Computed values

Cs2O in P42/mnm
functional: DFT (r2SCAN)
fluorite-phase relative energy: -7 meV atom⁻¹